{"compound": "(40-1) TiGeTe6 surface", "space_group": "C2/m", "system": "Te termination above a half-occupied layer of Te, Te, a half-occupied layer of Te and Te", "method": "r²SCAN+rVV10", "theoretical E_gap at the surface [eV]": 0.38}
{"compound": "(120) βII-Li2ZnSiO4 surface", "system": "Li termination above O, Zn, a half-occupied layer of O and LiO", "method": "DFT-r2SCAN", "theoretical E_gap at the surface [eV]": 4.39}
{"compound": "(0001) Pb2O3 surface", "space_group": "R-3", "system": "Pb termination above 3 O", "method": "DFT-r2SCAN", "theoretical E_gap at the surface [eV]": 2.04}
{"compound": "Cs2Na3TlO4", "space_group": "P21/c", "system": "(100) surface, ending in Na over Na and 2 Cs", "method": "DFT-r2SCAN", "theoretical E_gap at the surface [eV]": 2.04}